* (100) ordered In0.2Al0.8Sb surface in I-4m2, 6.6 Å slab: HSE06 surface formation energy 0.6 J/m^2
* RbCaCO3F in P-6m2, (11-20) surface, 12.8 Å film: PBEsol ionization potential (IP) 5.6 eV